1. Na₃BiAs₆Se₁₂ (space group P3̄, No. 147): HSE06 electron effective mass 0.30 electron masses
2. U₂Mn (space group P6/mmm, No. 191): r2SCAN (remark: doubtful) volume 17.3 Å³ per atom